Calculated properties

Zr2Ti2GeSi (space group P4mm, No. 99) was studied in hybrid DFT (HSE06), where its energy of formation equals -0.83 eV per atom.

Within DFT (r2SCAN), ordered Ba0.5Sr0.5Mg2 (space group F-43m, No. 216) is found to have an energy of formation of -0.10 eV per atom.

In2SnO5 (space group Cmcm, No. 63) was studied in DFT (r2SCAN), where its energy of formation equals -1.80 eV per atom.

Within DFT-PBEsol, Ca2Cu (space group I4/mmm) is found to have an energy of formation of -0.01 eV per atom.

Ti2Zr4N3 (space group Cm, No. 8) was studied in DFT-PBEsol, where its energy of formation equals -1.31 eV per atom.

Ti2BP (space group P63/mmc, No. 194) was studied in revTPSS, where its energy of formation equals -0.89 eV per atom.

Within r²SCAN+SOC, TaSi2C3 (space group P63mc, No. 186) is found to have an energy of formation of -0.11 eV per atom.

Ba2LuZrO6 (space group C2/m, No. 12) was studied in DFT-PBEsol, where its energy of formation equals -3.11 eV per atom.